Q: What does LDA give for a sheet of WMoS4 (+1% biaxial strain in its plane)?
A: The ionization energy is 6.02 eV.

Q: What does HSE give for a 2D sheet of SnSc2Te4?
A: The ionization energy is 5.34 eV.

Q: What does r2SCAN+rVV10 give for a 2D sheet of GeSc2Se4 (-1.5% biaxial strain in its plane) (remark: doubtful)?
A: The ionization energy is 5.39 eV.

Q: What does GGA-PBE give for a 2D sheet of In2TaNbP4Br4 (remark: doubtful)?
A: The ionization energy is 5.88 eV.

Task: estimate the GGA-PBEsol result for a 2D sheet of BiSbS3.
Answer: ionization energy 6.25 eV

Q: What does HSE06@PBE give for a 2D sheet of PbZrBr6 (+3% biaxial strain in its plane)?
A: The ionization energy is 7.73 eV.

Task: estimate the GGA-PBEsol result for a sheet of GeYSbSe4.
Answer: ionization energy 5.84 eV

Q: What does GGA-PBEsol give for a 2D sheet of GeSb2STe3 (-1.5% uniaxial strain in its plane, at right angles to a shortest lattice vector) (remark: doubtful)?
A: The ionization energy is 4.84 eV.

Task: estimate the HSEsol result for a 2D sheet of platinum(IV) selenide.
Answer: ionization energy 6.20 eV

Task: estimate the r²SCAN result for a 2D sheet of MgSn2O3.
Answer: ionization energy 5.07 eV

Task: estimate the MS2 result for a 2D sheet of tungsten(IV) telluride.
Answer: ionization energy 4.83 eV

Task: estimate the LDA result for a 2D sheet of titanium(II) bromide (on the lattice of ZrBr2).
Answer: ionization energy 4.50 eV